DFT results

Compound; Space group; Case; Functional; Result; measured
Al1 O8 V2 Y1; I-4; -; r²SCAN; "density 4.538 g/cm³; mean distance to the nearest neighbour 1.794 Å; lattice constant a 4.779 Å; lattice constant c 11.08 Å; mean distance from the Al site to its 8 nearest neighbours 2.157 Å"; -
P1 Rh1 Zr1; F-43m; -; LDA (VWN); hole mass (harmonic mean over directions) 0.382 m_e; -
Cs2 Hg1 I6 Sn1; R-3; -; PET-OMAD-S (machine-learned potential); formation energy -1.01 eV per atom; -
CsRbCd2P2; P4mm; -0.8% biaxial strain in the (001) plane; GGA-PBEsol; calculated smallest direct gap 0.628 eV; -
Ca1 Hg1; Cmcm; -; r²SCAN; lowest optical phonon at the zone centre (negative if imaginary) 50.38 cm⁻¹; -
Ti2 W1; I4/mmm; biaxially strained by +3% in the (001) plane; EAM (force field); volume 17.2 Å³ per atom; -
Sc3AlO; Pm-3m; -; r²SCAN; "lattice constant a 4.371 Å; density 3.537 g/cm³; mean distance to the nearest neighbour 2.367 Å; mean distance from Al to its 12 nearest neighbours 3.091 Å"; -
Au1 La1 Sb2 Zn1; P3m1; -; HSE; lowest optical phonon at the zone centre (negative if imaginary) 55.91 cm⁻¹; -
K2NiF4-type dicalcium silicate; -; +1.5% shear deformation between [001] and [100]; HSE; "calculated smallest direct gap 6.951 eV; energy relative to the unstrained cell 0.829 meV/atom; shear stress 1.676 GPa"; -
zinc-blende gallium antimonide; -; -; GGA-PBEsol; bulk modulus 51 GPa; bulk modulus = 56.43 GPa
Ge1 Si3 Sn4; R3m; -; GGA-PBEsol; volume 27.1 Å³ per atom; -
Al3 Au4; I4/mmm; -; GGA-PBEsol; lowest optical phonon at the zone centre (negative if imaginary) 40.67 cm⁻¹; -